Crystal  Symmetry  Case  Theory  Remark  Result  lab value
TlVF6  R-3m  -  r²SCAN  -  formation energy -2.79 eV per atom  -
Au2ScZr  P4mm  -  GGA-PBEsol  -  volume 19.2 Å³ per atom  -
P4Te3  R-3m  -  r²SCAN  doubtful: it relaxed to a cell whose proportions differ from the given one's by over 8%  volume 23.5 Å³ per atom  -
Zr3Si3N8  R-3m  -  r²SCAN  -  hole mass (harmonic mean over directions) 0.618 m_e; highest zone-centre vibration of the computed cell 895.9 cm⁻¹; energy of mixing from Si3N4 and Zr3N4 in the Fd-3m structure 314.1 meV/atom  -
Nb3Hf  Fm-3m  -  GGA-PBEsol  -  density of states within about 0.2 eV of the Fermi level 1.627 states/eV per atom; mean Fermi velocity 4.601 10⁵ m/s; shear modulus (Hill average) 29.46 GPa; Young's modulus (Hill average) 83.25 GPa; elastic constant C11 211.0 GPa; elastic constant C12 133.5 GPa  -
AlZnAu2La  I-4m2  -  GGA-PBEsol  -  lowest optical phonon at the zone centre (negative if imaginary) 55.47 cm⁻¹  -
Sn2GeSi  P-4m2  -0.5% biaxial strain in the (001) plane  HSE06  -  calculated band gap 0.61 eV  -
Mn2InP2  Cmmm  -  GGA-PBEsol  not the ground state  net magnetic moment 0.53 μB per atom  -
TaCrSrBaO6  F-43m  under 6 GPa pressure  mTASK  not the ground state  net magnetic moment 0.30 μB per atom  -
V2Sr3O8  R-3m  (10-10) plane strained biaxially by -3%  r²SCAN  -  lowest optical phonon at the zone centre (negative if imaginary) -76.94 cm⁻¹; mean electronic relative permittivity 3.642; long-wavelength refractive index (mean over directions) 1.908  -
HgZn3S3Te  P3m1  -  Stillinger-Weber (force field)  -  volume 23.4 Å³ per atom  -
BiAg3S4  I-42m  -  HSE06  -  volume 25.3 Å³ per atom  -
Al4AsBi3  R3m  -  SevenNet-l3i5 (machine-learned potential)  -  shear modulus (Hill average) 11.81 GPa; Young's modulus (Hill average) 32.31 GPa; elastic constant C11 51.84 GPa; elastic constant C12 29.79 GPa; elastic constant C13 34.54 GPa; elastic constant C33 73.01 GPa  -
MoCo  P4/mmm  on the lattice of MoIr  vdW-DF2  without LO-TO splitting  highest zone-center phonon frequency 103 cm⁻¹  -
CoSi  Pnma  -  HSE06  -  density of states within about 0.2 eV of the Fermi level 0.166 states/eV per atom  -
chalcopyrite GaAgS2  I-42d  -  r²SCAN  -  lattice constant a 5.749 Å; lattice constant c 10.40 Å; density 4.670 g/cm³; mean distance to the nearest neighbour 2.353 Å  a = 5.755, c = 10.28 Å (chalcopyrite, 298 K), density = 4.7 g/cm³ (chalcopyrite, 298 K)
scheelite-type VLuO4  -  (110) plane strained biaxially by -2.4%  TPSSh  -  calculated band gap 3.44 eV  unstrained VLuO4 (I41/amd): band gap = 3.8 eV (single crystal)
ScAg2F5  Immm  under 6 GPa pressure  GGA-PBEsol  without LO-TO splitting  highest zone-center phonon frequency 551 cm⁻¹  -
BiFrN2  Fd-3m  -  LDA+SOC  -  elastic constant C11 43.40 GPa; elastic constant C12 44.58 GPa; elastic constant C44 22.49 GPa  -
ZrTiAu  Imma  -  r²SCAN  -  volume 18.9 Å³ per atom  -
ZnCdMgS3  R3m  -  SevenNet-0 (machine-learned potential)  -  shear modulus (Hill average) 20.11 GPa; Young's modulus (Hill average) 53.97 GPa; elastic constant C11 84.75 GPa; elastic constant C12 44.22 GPa; elastic constant C13 40.08 GPa; elastic constant C33 93.84 GPa  -
HgCdSe2  P4/mmm  -  PBEsol+D3(BJ)  -  formation energy -0.28 eV per atom  -
Ir3Pt3V2  P-6m2  -  PET-MAD-S 1.6 (machine-learned potential)  -  lowest optical phonon at the zone centre (negative if imaginary) 81.80 cm⁻¹  -
Al3Ag4  Immm  (001) plane strained biaxially by +1%  r2SCAN+SOC  -  density of states within about 0.2 eV of the Fermi level 0.253 states/eV per atom  -